DFT results

Fe at an interstitial site in α-quartz SiO$_2$ (P3$_2$21) (μ$_{tot}$(q = -1) = 3 μB, μ$_{tot}$(q = -2) = 2 μB, q = -1 in a metastable atomic configuration) was studied in r²SCAN (remark: this method missed its lab check), where its (1-/2-) double acceptor level above the valence band equals 5.48 eV and its (1-/2-) double acceptor level below the conduction band equals 1.13 eV. one excess Sb atom in hydrogenated a-SiCN at 39 at.% H (most stable site in each amorphous cell, cell-averaged) was studied in r2SCAN+rVV10 on r2SCAN geometries (remark: not checked against measurements; the glass is a bond-switching model; inside a band), where its (3+/2+) triple donor level above the valence band equals -0.79 eV and its (2+/1+) double donor level above the valence band equals -0.08 eV.